Computed values

DFT-r2SCAN gives Sc migration by the vacancy mechanism in Ta2AlC (P63/mmc) (starting from Sc on Al's site and a vacancy of Al, whose lowest pair has Sc moved to Ta's site) a magnetic moment of Sc in the lowest-energy state of 0 Bohr magnetons, a defect relaxation volume in the ground state of 6.2 Å^3, a shortest Sc-C distance in the lowest-energy state of 2.24 Å and a shortest Sc-Al distance in the lowest-energy state of 2.80 Å.
HSE06 (partly with r2SCAN force constants) + T-matrix and Boltzmann transport gives an aluminum interstitial defect (Al_i) in monoclinic gallia (charge +3, no free-carrier scattering, averaged over directions) (remark: the same calculation in r2SCAN missed its lab check on dopants that give free carriers; the defect's scattering is probably a little low) a lattice contribution to the thermal conductivity at 300 K with 1 × 10¹⁷ defects per cm³ of 16.2 W/mK, a lattice thermal conductivity κ_L (300 K, 1e18 defects/cm³) of 16.1 W/mK, a k_L (300 K, defect conc. 1e19 cm⁻³) of 15.3 W/mK, a lattice contribution to the thermal conductivity at 300 K with 1 × 10²⁰ defects per cm³ of 11.1 W/mK and a phonon heat conductivity for 1 × 10²¹ defects per cubic centimeter at 300 K of 5.60 W/mK.
r2SCAN-D4 on a saddle from the learned potential OrbMol-v2 predicts that the gas-phase protolysis NbH3Cp2 + HCl → NbH3CpCl + CpH (remark: not checked against measurements; DFT didn't confirm this saddle) has a singlet transition-state energy without ZPE relative to the free reactants of 153.7 kJ/mol.
DFT-r2SCAN predicts that C on Ge's site next to S on Ge's site in diamond-cubic Ge (Fd-3m) (at the measured lattice, charge +1, C3v symmetry, atom: the defect's S, with 3 Ge as neighbours) has a largest wavenumber from the one-atom partial Hessian (rest of the lattice frozen) of 251 cm-1, an Einstein wavenumber along the intermediate principal axis (all other atoms fixed) of 251 cm-1 and an Einstein-oscillator wavenumber ν̃_E for one atom vibrating along its axis of smallest force constant in an otherwise rigid lattice of 194 cm-1.